* monoclinic WO3 in P21/c, +1.6% biaxial strain in the (001) plane: PET-OMat-S (machine-learned potential) (remark: doubtful) strain energy Es 9.159 meV per atom, mean in-plane stress (negative in compression) 5.465 GPa